Simulation summary

SevenNet-l3i5 (machine-learned potential) predicts that Cd4HgTe2Se3 [Cm] (+3% biaxial strain in the (100) plane, other dimensions held) has an E_strained − E_unstrained of 14.98 meV per atom and an average in-plane stress (σxx + σyy)/2 (tensile > 0) of 2.306 GPa.

BLYP gives LaHfSbO6 [P312] (+1% biaxial strain in the (11-20) plane) an E_strained − E_unstrained of 1.633 meV per atom and an average in-plane stress (σxx + σyy)/2 (tensile > 0) of 1.661 GPa.

PET-OMAD-S (machine-learned potential) predicts that 15R-silicon carbide (+1.6% uniaxial strain along [1-100], other dimensions held) has an E_strained − E_unstrained of 3.885 meV per atom and a uniaxial stress (tension positive) of 7.391 GPa.

EAM (force field) predicts that Ta7Co6 mu phase (-0.5% biaxial strain in the (0001) plane) has an E_strained − E_unstrained of 0.639 meV per atom and an average in-plane stress (σxx + σyy)/2 (tensile > 0) of -1.422 GPa.

MACE-MPA-0 (machine-learned potential) predicts that UFeGa [P-62m] (+1.6% uniaxial strain along [0001]) has an E_strained − E_unstrained of 1.497 meV per atom and a uniaxial stress (tension positive) of 1.848 GPa.

PBEsol gives La2Y3LuO9 [P3m1] (-2.4% uniaxial strain along [0001]) an E_strained − E_unstrained of 2.933 meV per atom and a uniaxial stress (tension positive) of -2.607 GPa.

rev-vdW-DF2 gives silver tetrachloroaurate (AgAuCl4) [C2/m] (+3% uniaxial strain along [001]) an E_strained − E_unstrained of 1.752 meV per atom and a uniaxial stress (tension positive) of 0.718 GPa.

r²SCAN gives silicon dioxide (SiO2) [P1] (+2% uniaxial strain along [100], other dimensions held) an E_strained − E_unstrained of 2.512 meV per atom and a uniaxial stress (tension positive) of 2.717 GPa.

MS2 gives GaAlPAs [Pmm2] (-2% biaxial strain in the (001) plane) an E_strained − E_unstrained of 7.481 meV per atom and an average in-plane stress (σxx + σyy)/2 (tensile > 0) of -2.813 GPa.

PET-MAD-S 1.6 (machine-learned potential) gives magnesium scandium sulfide (MgSc2S4) [Fd-3m] (+1.5% uniaxial strain along [001]) an E_strained − E_unstrained of 0.865 meV per atom and a uniaxial stress (tension positive) of 0.888 GPa.

MACE-MPA-0 (machine-learned potential) predicts that EuSrTi2O6 [I-42m] (+1.5% biaxial strain in the (001) plane, other dimensions held) has an E_strained − E_unstrained of 6.422 meV per atom and an average in-plane stress (σxx + σyy)/2 (tensile > 0) of 5.425 GPa.

BEEF-vdW gives Sb4S3Se2Te [P3m1] (-1.5% uniaxial strain along [1-100]) an E_strained − E_unstrained of 1.263 meV per atom and a uniaxial stress (tension positive) of -0.928 GPa.